DFT results

[r²SCAN+rVV10] bare W(110) facet, reaction RuO4 → RuO3* + O* (dissociative adsorption), 1.13 nm² slab cell (remark: a structure isn't fully relaxed; other bonds change too; the saddle covers only a later part of the step): net charge of the reacting W atom from Bader analysis of the transition state = 0.66 e, net charge of the reacting Ru atom from Bader analysis of the transition state = 1.02 e, net charge of the reacting O atom from Bader analysis of the transition state = -1.09 e